Calculated properties

Within PET-OMAD-S (machine-learned potential), BeMgSi2P4 (I-4, No. 82) is found to have a shear modulus (Hill average) of 43.63 GPa, a Young's modulus (Hill average) of 111.6 GPa, an elastic constant C11 of 124.1 GPa, an elastic constant C12 of 63.00 GPa, an elastic constant C13 of 64.68 GPa and an elastic constant C33 of 126.1 GPa.

Within hybrid DFT (HSE06), NiBa2F6 (P-3m1, No. 164) is found to have a shear modulus (Hill average) of 32.73 GPa, a Young's modulus (Hill average) of 85.52 GPa, an elastic constant C11 of 120.6 GPa, an elastic constant C12 of 48.26 GPa, an elastic constant C13 of 53.32 GPa and an elastic constant C33 of 111.5 GPa.

Cu6NiPt (C2/m, No. 12) was studied in MACE-MPA-0 (machine-learned potential), where its shear modulus (Hill average) equals 54.04 GPa, its Young's modulus (Hill average) equals 145.0 GPa, its Poisson's ratio (Hill average) equals 0.341, its longitudinal speed of sound in a polycrystal equals 4.585 km/s, its transverse speed of sound in a polycrystal equals 2.250 km/s and its elastic Debye temperature equals 325.5 K.

antiperovskite SnSr3O was studied in AM05, where its shear modulus (Hill average) equals 37.80 GPa, its Young's modulus (Hill average) equals 89.34 GPa, its elastic constant C11 equals 90.37 GPa, its elastic constant C12 equals 24.97 GPa, its elastic constant C44 equals 41.64 GPa and its Poisson's ratio (Hill average) equals 0.182.

Within rigid-ion Morse (force field), SnTi2ZrZn2O10 (Cm, No. 8) is found to have a shear modulus (Hill average) of 73.56 GPa, a Young's modulus (Hill average) of 190.9 GPa, a highest zone-centre vibration of the computed cell of 1074 cm⁻¹, an energy of mixing from Zn2ZrTi3O10 and Zn2ZrSn3O10 in the Cm structure of 6.077 meV/atom, a Poisson's ratio (Hill average) of 0.297 and a longitudinal speed of sound in a polycrystal of 7.159 km/s.

Within PET-OMat-S (machine-learned potential), Rh5RuY6 (Cmmm, No. 65) is found to have a shear modulus (Hill average) of 43.38 GPa, a Young's modulus (Hill average) of 114.8 GPa, a Poisson's ratio (Hill average) of 0.323, a longitudinal speed of sound in a polycrystal of 4.576 km/s, a transverse speed of sound in a polycrystal of 2.341 km/s and an elastic Debye temperature of 287.2 K.

Within MACE-MPA-0 (machine-learned potential), ordered Mg1.5Zn0.5In (P4/mmm, No. 123) is found to have a shear modulus (Hill average) of 13.40 GPa, a Young's modulus (Hill average) of 36.24 GPa, an elastic constant C11 of 58.64 GPa, an elastic constant C12 of 27.03 GPa, an elastic constant C13 of 36.12 GPa and an elastic constant C33 of 52.35 GPa.

Within hybrid DFT (HSE06), Ba2Ca2P2O (I4/mmm) is found to have a shear modulus (Hill average) of 36.01 GPa, a Young's modulus (Hill average) of 88.46 GPa, an elastic constant C11 of 116.0 GPa, an elastic constant C12 of 32.99 GPa, an elastic constant C13 of 25.28 GPa and an elastic constant C33 of 93.01 GPa.

Within PET-OMat-S (machine-learned potential), GaB2As3 (Cm, No. 8) is found to have a shear modulus (Hill average) of 73.14 GPa, a Young's modulus (Hill average) of 176.0 GPa, a Poisson's ratio (Hill average) of 0.203, a longitudinal speed of sound in a polycrystal of 6.141 km/s, a transverse speed of sound in a polycrystal of 3.747 km/s and an elastic Debye temperature of 481.1 K.

Ag7Cu3 (P4/mmm) was studied in PET-MAD-S 1.6 (machine-learned potential), where its shear modulus (Hill average) equals 32.64 GPa, its Young's modulus (Hill average) equals 87.84 GPa, its elastic constant C11 equals 136.8 GPa, its elastic constant C12 equals 61.01 GPa, its elastic constant C13 equals 86.75 GPa and its elastic constant C33 equals 111.2 GPa.

Within PET-OMAD-S (machine-learned potential), Cd4Zn2S3Te3 (Cm) is found to have a shear modulus (Hill average) of 16.32 GPa, a Young's modulus (Hill average) of 44.09 GPa, a highest zone-centre vibration of the computed cell of 281.5 cm⁻¹, a Poisson's ratio (Hill average) of 0.351, a longitudinal speed of sound in a polycrystal of 3.616 km/s and a transverse speed of sound in a polycrystal of 1.734 km/s.

Within PET-OMat-S (machine-learned potential), La7YGe3Se5 (R3m) is found to have a shear modulus (Hill average) of 33.62 GPa, a Young's modulus (Hill average) of 85.18 GPa, a highest zone-centre vibration of the computed cell of 170.8 cm⁻¹, an energy of mixing from La8Ge3Se5 and Y8Ge3Se5 in the R-3m structure of 1.813 meV/atom, a Poisson's ratio (Hill average) of 0.267 and a longitudinal speed of sound in a polycrystal of 4.202 km/s.

WHf5 (Cmmm, No. 65) was studied in PET-MAD-S 1.6 (machine-learned potential), where its shear modulus (Hill average) equals 51.47 GPa, its Young's modulus (Hill average) equals 131.7 GPa, its highest zone-centre vibration of the computed cell equals 165.2 cm⁻¹, its Poisson's ratio (Hill average) equals 0.280, its longitudinal speed of sound in a polycrystal equals 3.453 km/s and its transverse speed of sound in a polycrystal equals 1.910 km/s.

Within SevenNet-0 (machine-learned potential), Zn8CuCo3Mn4 (Fmmm, No. 69) is found to have a shear modulus (Hill average) of 35.36 GPa, a Young's modulus (Hill average) of 93.80 GPa, a highest zone-centre vibration of the computed cell of 213.2 cm⁻¹, a Poisson's ratio (Hill average) of 0.326, a longitudinal speed of sound in a polycrystal of 4.151 km/s and a transverse speed of sound in a polycrystal of 2.107 km/s.

Ga2Co (Fddd, No. 70) was studied in MACE-MPA-0 (machine-learned potential), where its shear modulus (Hill average) equals 52.76 GPa, its Young's modulus (Hill average) equals 136.2 GPa, its Poisson's ratio (Hill average) equals 0.291, its longitudinal speed of sound in a polycrystal equals 4.783 km/s, its transverse speed of sound in a polycrystal equals 2.599 km/s and its elastic Debye temperature equals 357.7 K.

Within DFT (LDA), ordered CsBa0.5Sr0.5TeF (P4mm, No. 99) is found to have a shear modulus (Hill average) of 15.15 GPa, a Young's modulus (Hill average) of 39.60 GPa, a highest zone-centre vibration of the computed cell of 247.4 cm⁻¹ and a Poisson's ratio (Hill average) of 0.307.